Simulation summary

Te4Se5 (#1) | r²SCAN+rVV10 | crystallographic density Dx: 5.59 g/cm^3 | decomposition energy (negative if stable): 8 meV per atom | cohesive energy per atom: 2.60 eV/atom